When SnSSe [P63mc] is calculated with LAK, the conduction-band effective mass is 0.37 mₑ.

We ran HSE12 on HBiSe2O6 [Cmc21] and found that its conduction-band effective mass is 0.85 mₑ.

When AgZn2AlSe4 [I-42m] is calculated with TM, the conduction-band effective mass is 0.13 mₑ.

When Ra4Mg4Sb3PH4 [P3m1] is calculated with PBEsol, the conduction-band effective mass is 0.35 mₑ.

When Li2TlAsS4 [I-42m] is calculated with rev-vdW-DF2, the conduction-band effective mass is 0.91 mₑ.

When Ba2Ca2P2O [I4/mmm] is calculated with LMBJ, the conduction-band effective mass is 0.35 mₑ.

We ran LDA on a nanosheet of ZrTeS4 [C2/m] (5 layers thick) and found that its conduction-band effective mass is 0.17 mₑ.

We ran optB88-vdW on Li2SnF6 [P321] and found that its conduction-band effective mass is 0.78 mₑ.

When Pb4CdS3Se2 [R3m] is calculated with EV93 (remark: doubtful), the conduction-band effective mass is 0.20 mₑ.

We ran r2SCAN on MgAs3P [Pc] and found that its conduction-band effective mass is 0.33 mₑ.

We ran PBEsol on LaYScAlO6 [R3] (remark: doubtful) and found that its conduction-band effective mass is 0.97 mₑ.

We ran PBEsol on CdGaNO [Pca21] and found that its conduction-band effective mass is 0.11 mₑ.

We ran r²SCAN+D3(BJ)-ATM on Na2LaSbTe3S [Pm] and found that its conduction-band effective mass is 0.28 mₑ.

We ran WC on Ba2Ga2O5 [C2/m] and found that its conduction-band effective mass is 0.33 mₑ.

We ran PBEsol on ordered In0.5Al0.5Se [P-1] and found that its conduction-band effective mass is 0.27 mₑ.

We ran PBEsol on KRbCa2As2 [P4mm] and found that its conduction-band effective mass is 0.23 mₑ.

We ran MS1 on Li2AlGaTe2Se2 [P1] (remark: doubtful) and found that its conduction-band effective mass is 0.36 mₑ.

We ran r²SCAN+D3(BJ) on Y2CI2 [P-3m1] and found that its conduction-band effective mass is 0.47 mₑ.

We ran r²SCAN+D3(BJ) on MgHg2Te3 [Cc] and found that its conduction-band effective mass is 0.07 mₑ.

When ordered Sn0.25Ge0.75Se2 [C2] is calculated with r2SCAN, the conduction-band effective mass is 0.36 mₑ.

We ran r²SCAN+D3(BJ) on Ca2Mn3ReO16 [Cm] and found that its conduction-band effective mass is 2.38 mₑ.

When FrAgS [Cmcm] is calculated with PBEsol, the conduction-band effective mass is 0.33 mₑ.

We ran r²SCAN+D3(BJ) on a nanosheet of SnPt2Se6 [P-31m] (2 layers thick) and found that its conduction-band effective mass is 1.00 mₑ.

When NaAlSn2O6 [R3] is calculated with PBEsol, the conduction-band effective mass is 0.28 mₑ.

When Ba4MgCuGe4O14 [P-4] is calculated with PBEsol (remark: doubtful), the conduction-band effective mass is 6.35 mₑ.

We ran r²SCAN+D4 on ordered In0.25Ga0.75Se [P2/m] and found that its conduction-band effective mass is 0.15 mₑ.

When ordered In0.8Ga0.2P [I-4m2] is calculated with r2SCAN, the conduction-band effective mass is 0.09 mₑ.

When B5P2AsSb2 [P1] is calculated with HLE16, the conduction-band effective mass is 0.33 mₑ.

We ran r²SCAN+D3(BJ) on a sheet of Sn4SSe7 [Cm] (2 layers) (remark: doubtful) and found that its conduction-band effective mass is 0.33 mₑ.

When Cu4Zn2SiGeS8 [C2] is calculated with r2SCAN, the conduction-band effective mass is 0.26 mₑ.

We ran r2SCAN on Ga3Al2AsNP3 [C2221] and found that its conduction-band effective mass is 0.23 mₑ.

We ran r²SCAN+D3(BJ) on a nanosheet of Hf3Zr2S4Se6 [Cm] (2 layers thick) (remark: doubtful) and found that its conduction-band effective mass is 0.41 mₑ.